First-principles data

BaFe₂P₄ [I4/mmm] / r2SCAN / ⟨V_Bader⟩(Ba) 23.7 Å^3 / ⟨V_Bader⟩(Fe) 12.5 Å^3 / ⟨V_Bader⟩(P) 19.0 Å^3
KMgCo₂Cl₈ [P1̄] / r²SCAN+U+rVV10 / E(VB) − E(VB−1) in the spin channel of the valence-band maximum 0.11 eV
Sr₃Ga₃Al₂ [Cmcm] / r2SCAN / atomic volume 25.7 A^3/atom
Sc₆HfZr₅ [C2/m] / r2SCAN / C_abs/V of a small sphere in water (400–700 nm) 19 μm²/μm³ / C_abs/V of a small sphere in water (700–1350 nm) 5.0 μm²/μm³
TlCuTiTe3 [P21/m] / r²SCAN+rVV10 / shear modulus G 17.3 GPa / elastic modulus 44.8 GPa / Poisson ratio (ν) 0.29 / density 7.16 g/cc / bulk modulus (K) 34.8 GPa / universal anisotropy 1.7
V(CN₂)F [Cmcm] / r²SCAN+rVV10 / bandgap pressure coefficient αP 3.6 meV/GPa / calculated derivative of the band gap with respect to ln V -0.13 eV / calculated derivative of the smallest direct gap with respect to ln V 0.01 eV / logarithmic volume derivative of the magnetic moment 0.02 / bulk modulus (K) 37.1 GPa
SrSb5 [C2/m] / r²SCAN+rVV10 / atomic volume 30.2 A^3/atom
Mg₆AuSn [P4/mmm] / r2SCAN / imaginary part of the interband dielectric function at 3 eV 9.3 / imaginary part of the interband dielectric function at 5 eV 2.4
La2CoAu [R-3m] / r2SCAN / L* 84 / CIELAB a* (+ red, − green) -3 / CIE 1976 b* coordinate 2 / CIE 1976 a,b chroma 4
Na₂Th(PO₄)₂ [C2/c] / r2SCAN (remark: elastically unstable) / stiffness coefficient c11 112 GPa / stiffness coefficient c12 45.8 GPa / stiffness coefficient c13 26.9 GPa / stiffness coefficient c22 104 GPa / stiffness coefficient c23 27.8 GPa / stiffness coefficient c33 88.2 GPa
Ta₂NbIn [P4/mmm] / r2SCAN / plasma frequency ωp 3.76 eV / √⟨v_F²⟩ 4.59 ×10⁵ m/s / ρ0 × λ 17.1 ×10⁻¹⁶ Ω m² / min. plasma freq. 3.03 eV / largest intraband plasma frequency 4.07 eV / ρλ product along the best axis 14.6 ×10⁻¹⁶ Ω m²
NH4PbI3 [Pnma] / r²SCAN+rVV10 shifted to the HSE06 gap / long-wavelength limit of the optical refractive index n∞ 2.23 / clamped-ion dielectric permittivity ε(∞) 4.97 / optical constant n at 589 nm 2.38 / long-wavelength refractive-index anisotropy 0.055 / birefringence (λ = 589 nm) 0.070 / νd 11
La₂HfN₂Te₂ [I4/mmm] / r2SCAN / effective hole mass parallel to the ab plane 0.48 m_0 / c-axis hole mass mh,c 0.54 m_0
Ca₂Au₄ZnGa₃ [P4̄m2] / r2SCAN / shear modulus G 18.6 GPa / elastic modulus 51.9 GPa / Poisson ratio (ν) 0.40 / density 9.39 g/cc / bulk modulus (K) 81.8 GPa / universal anisotropy 0.32
Heusler Pd2MnAl [Fm-3m] / r2SCAN / imaginary part of the interband dielectric function at 0.5 eV 9.6 / imaginary part of the interband dielectric function at 0.75 eV 5.8 / imaginary part of the interband dielectric function at 1 eV 7.0 / imaginary part of the interband dielectric function at 1.25 eV 7.8 / imaginary part of the interband dielectric function at 1.5 eV 7.6 / imaginary part of the interband dielectric function at 2 eV 6.6
InCrCl4 [C2/c] / HSE06 / calculated Eg 2.28 eV